First-principles data

Compound & System & Functional & Mean bond length ⟨d(W–O)⟩ [Å] & Shortest intermolecular d(O···H) [Å] & Shortest intermolecular d(C···H) [Å] & min. intermol. C-C dist. [Å] & Shortest intermolecular d(W···C) [Å] \\
\hline
solid W(C6H5O)6 (C6H5O has SMILES [O-]c1ccccc1) & molecular crystal, space group P21/c, 4 formula units per primitive cell & rev-vdW-DF2 & 1.924 & 2.31 & 2.63 & 3.22 & 4.40 \\